Computed values

monoclinic Cl2HgI2In2Pb (Cm, no. 8) by PET-OMat-S+D3(BJ) (machine-learned potential) → bulk elastic modulus 15 GPa
monoclinic intermetallic Y4CoAg (C2/c, no. 15) by MACE-MPA-0 (machine-learned potential) → bulk elastic modulus 47 GPa
CoBiS2 (C2/m) by PET-OMat-S (machine-learned potential) → bulk elastic modulus 84 GPa
rhombohedral RbScTl2Cl6 (rubidium scandium thallium chloride) (R3, no. 146) by MACE-MPA-0 (machine-learned potential) → bulk elastic modulus 13 GPa
monoclinic intermetallic Fe2Co3Pd2 (C2/m, no. 12) by DFT (PBEsol) → bulk elastic modulus 211 GPa
orthorhombic Cu3NaS2Te2Zr (Cmm2, no. 35) by hybrid DFT (HSE06) → bulk elastic modulus 36 GPa
orthorhombic intermetallic Ru2Ni3Al5 (Cmmm, no. 65) by PET-OMat-S (machine-learned potential) → bulk elastic modulus 171 GPa
rhombohedral intermetallic MgLaSc2Pd4 (R-3m, no. 166) by PET-OMAD-S (machine-learned potential) → bulk elastic modulus 83 GPa
monoclinic ordered Al2Se0.5S2.5 (Cm, no. 8) by PET-OMat-S+D3(BJ) (machine-learned potential) → bulk elastic modulus 43 GPa
cubic intermetallic Nb3Ag (Fm-3m, no. 225) by PET-OMAD-S (machine-learned potential) → bulk elastic modulus 167 GPa
rhombohedral AsBiSb6 (R3m, no. 160) by MACE-MPA-0 (machine-learned potential) → bulk elastic modulus 33 GPa
tetragonal intermetallic RhCoNiAl3 (P4mm, no. 99) by MACE-MPA-0 (machine-learned potential) → bulk elastic modulus 186 GPa
tetragonal intermetallic RhNi4Al5 (P4/mmm, no. 123) by DFT (PBEsol) → bulk elastic modulus 180 GPa
BaCoGe (P4/nmm) by DFT (PBEsol) → bulk elastic modulus 25 GPa
hexagonal TiMnGaC (titanium manganese gallium carbide) (P6_3mc, no. 186) by MACE-MPA-0 (machine-learned potential) → bulk elastic modulus 117 GPa
Bi6Se4S2Te3 (Cm) by PET-OMat-S+D3(BJ) (machine-learned potential) → bulk elastic modulus 36 GPa